Crystal & Symmetry & Case & Functional & Remark & Isotropic ¹²¹Sb hyperfine coupling a [MHz] & Axial ¹²¹Sb hyperfine coupling b (A∥ = a + 2b) [MHz] \\
\hline
silicon & - & (Sb_Si–Nᵢ) defect complex, charge +1, spin 1/2, about Cs symmetry, nucleus: Sb with 4 Si at 2.57 to 2.67 Å, part of the defect, 3.32 Å from the atom with the most spin & HSE & sensitive to the k-mesh; the isotropic part lacks core polarization & 735 & -33.0 \\
beta-silicon nitride & P6₃/m & Sb_N, charge -3, spin 1/2, on the N site with 3 Si at a mean 1.74 Å, about C1 symmetry, nucleus: Sb with 3 Si at 2.39 to 2.69 Å, part of the defect and with the most spin & DD-PBE0 on HSE06 geometries & this charge is never the stable one; the isotropic part lacks core polarization & -144 & 272 \\
α-alumina & R3̄c & Sb_Al, charge -3, spin 1/2, about C1 symmetry, nucleus: Sb with 3 O at 2.12 to 2.34 Å, part of the defect and with the most spin & HSE & this charge is never the stable one; the isotropic part lacks core polarization & -402 & 457 \\
α-quartz SiO2 & P3221 & Sb on Si's site, charge 0, spin 1/2, about C1 symmetry, nucleus: Sb with 4 O at 1.90 to 1.99 Å, part of the defect and with the most spin & r2SCAN on HSE06 geometries & the isotropic part lacks core polarization; in a test radical the isotropic part was over 25% off the all-electron value & 9829 & 133 \\